Task: estimate the r2SCAN+rVV10 result for the (110) face of half-Heusler LiMgP (No. 216).
Answer: specific surface energy 0.95 J m-2